Calculated properties

At the SCAN level, monoclinic MoW3Ge3Si5 (Cm) (uniaxial strain ε = -1.6% along [001]) shows a density of states within about 0.4 eV of the Fermi energy of 0.142 states/eV per atom.
According to WC, hexagonal Ni6ScAsP3 (P-6m2) has a density of states within about 0.4 eV of the Fermi energy of 0.539 states/eV per atom.
At the PBEsol level, monoclinic Ti3Hf4N7 (C2/m) (under uniaxial strain of +2% in the [010] direction, other dimensions fixed) shows a density of states within about 0.4 eV of the Fermi energy of 0.383 states/eV per atom, an energy difference ΔE with respect to the unstrained lattice of 6.485 meV per atom and a σ_uniaxial (tensile > 0) of 9.620 GPa.
At the PBE level, tetragonal Al11Ni2TaTi2 (P4mm) shows a density of states within about 0.4 eV of the Fermi energy of 0.406 states/eV per atom.
According to PBE, orthorhombic FePdLaGe2 (F222) ((001) in-plane biaxial strain of -2.4%) has a density of states within about 0.4 eV of the Fermi energy of 0.778 states/eV per atom and a maximum site-projected spin moment of 2.108 Bohr magnetons.
According to RPBE, orthorhombic Hf3PbSe8 (Cmmm) (uniaxial strain ε = -1.5% along [010]) has a density of states within about 0.4 eV of the Fermi energy of 0.424 states/eV per atom.
At the LDA level, hexagonal Ti2TaC2Si (P-6m2) shows a density of states within about 0.4 eV of the Fermi energy of 0.356 states/eV per atom.
At the optB88-vdW level, orthorhombic Bi2La (Cmce) (remark: doubtful) shows a density of states within about 0.4 eV of the Fermi energy of 0.447 states/eV per atom.
At the WC level, tetragonal Zr2CN (P4/mmm) (+2.4% shear, axes [110] and [001]) shows a density of states within about 0.4 eV of the Fermi energy of 0.267 states/eV per atom.
At the PBEsol level, trigonal AlMn8Nb3 (P3m1) shows a density of states within about 0.4 eV of the Fermi energy of 1.242 states/eV per atom, a spin polarization ratio near the Fermi energy of 1.23 % and a maximum site-projected spin moment of 0.926 Bohr magnetons.
According to LDA, orthorhombic PtPd2Fe (Fmmm) (ferromagnetic order) has a density of states within about 0.4 eV of the Fermi energy of 1.053 states/eV per atom, a spin polarization ratio near the Fermi energy of -21.50 % and a maximum site-projected spin moment of 3.051 Bohr magnetons.
According to LDA, WMoAl10 (P312) (+0.5% uniaxial strain along [1-100]) has a density of states within about 0.4 eV of the Fermi energy of 0.196 states/eV per atom.
According to PBEsol, LiMnVF6 (P42nm) (-2.25% biaxial strain in the (110) plane, other dimensions held) has a density of states within about 0.4 eV of the Fermi energy of 0.446 states/eV per atom, a spin polarization ratio near the Fermi energy of 100 %, a maximum site-projected spin moment of 3.989 Bohr magnetons, an energy difference ΔE with respect to the unstrained lattice of 7.268 meV per atom and an average in-plane normal stress (+ tensile, − compressive) of -4.805 GPa.
According to rev-vdW-DF2, orthorhombic Al3B5Sb8 (Imm2) has a density of states within about 0.4 eV of the Fermi energy of 0.260 states/eV per atom.
At the LDA level, Cu4GaAsO8 (I-4m2) shows a density of states within about 0.4 eV of the Fermi energy of 0.547 states/eV per atom and a maximum site-projected spin moment of 0.001 Bohr magnetons.
At the PBEsol level, monoclinic NbLi2O2 (C2/m) shows a density of states within about 0.4 eV of the Fermi energy of 0.195 states/eV per atom.
According to PBE, Co3Pd2 (I4/mmm) (no spin) has a density of states within about 0.4 eV of the Fermi energy of 2.319 states/eV per atom.
According to PBEsol, monoclinic VHf2N3 (P2/m) ((001) in-plane biaxial strain of -1.2%) has a density of states within about 0.4 eV of the Fermi energy of 0.435 states/eV per atom, a spin polarization ratio near the Fermi energy of 15.83 %, a maximum site-projected spin moment of 1.083 Bohr magnetons, an energy difference ΔE with respect to the unstrained lattice of 4.377 meV per atom and an average in-plane normal stress (+ tensile, − compressive) of -5.601 GPa.
According to PBE, orthorhombic Ni8FeMn7 (Fmmm) has a density of states within about 0.4 eV of the Fermi energy of 0.816 states/eV per atom, a spin polarization ratio near the Fermi energy of -49.62 % and a maximum site-projected spin moment of 3.462 Bohr magnetons.
At the PBE level, Ti2SiGe3 (C222) (remark: doubtful: the average over energy may be far from the value at the Fermi level itself, and can even change the other way) shows a density of states within about 0.4 eV of the Fermi energy of 0.354 states/eV per atom.
At the LAK level, orthorhombic Ti2ZrHfN4 (Cmme) shows a density of states within about 0.4 eV of the Fermi energy of 0.378 states/eV per atom.
At the LDA level, trigonal SbB2N3 (P3m1) shows a density of states within about 0.4 eV of the Fermi energy of 0.104 states/eV per atom.
According to PBE, Ta7WC6Si2 (Cm) (-0.8% uniaxial strain along [001]) has a density of states within about 0.4 eV of the Fermi energy of 0.379 states/eV per atom, an energy difference ΔE with respect to the unstrained lattice of 0.561 meV per atom and a σ_uniaxial (tensile > 0) of -1.778 GPa.
According to r²SCAN, Hf3Ti2Ga3 (P63/mcm) (-0.8% biaxial strain in the (0001) plane) has a density of states within about 0.4 eV of the Fermi energy of 0.612 states/eV per atom, a spin polarization ratio near the Fermi energy of -7.55 % and a maximum site-projected spin moment of 0.548 Bohr magnetons.